Computed values

CH* on Ni/Si-terminated NiSi(111) with Si* preadsorbed at 10.4 nm⁻², slab cell with a surface area of 1.16 nm² by rev-vdW-DF2 -> shortest bond from adsorbate C to surface Si 1.92 Å, C-H bond length within the adsorbate 1.10 Å
CH2CC adsorbate on PtSi(011) with Si termination, indexed with axes b < a < c by rev-vdW-DF2 -> shortest bond from adsorbate C to surface Si 1.82 Å, longest C-C bond length within the adsorbate 1.43 Å, C-H bond length within the adsorbate 1.10 Å
CF/C54-TiSi2(001) adsorption system with a bare substrate, undissociated, 0.64 molecules/nm² by optB88-vdW (remark: the thin slab distorts; the surface is metastable, as it has a lower form; at best metastable, as a reacted form is lower in r2SCAN+rVV10) -> shortest bond from adsorbate C to surface Si 1.86 Å
C2H2 adsorbed on tetragonal MoSi2(110) with mixed Mo/Si termination by rev-vdW-DF2 -> shortest bond from adsorbate C to surface Si 1.88 Å, shortest bond from adsorbate C to surface Mo 2.29 Å, C-H bond length within the adsorbate 1.10 Å, C-C bond length within the adsorbate 1.41 Å
SiICH2CHCH2 on Co/Si-terminated CoSi2(110) by rev-vdW-DF2 (remark: the surface itself rearranges) -> shortest bond from adsorbate C to surface Si 1.93 Å, shortest bond from adsorbate Si to surface Co 2.23 Å, shortest bond from adsorbate Si to surface Si 2.38 Å, C-C bond length within the adsorbate 1.53 Å, C-Si bond length within the adsorbate 1.93 Å, Si-I bond length within the adsorbate 2.49 Å
CHCN on Si-terminated NiSi2(111) by rev-vdW-DF2 -> shortest bond from adsorbate C to surface Si 1.88 Å, shortest bond from adsorbate N to surface Si 1.83 Å, C-H bond length within the adsorbate 1.09 Å, C-C bond length within the adsorbate 1.33 Å, C-N bond length within the adsorbate 1.22 Å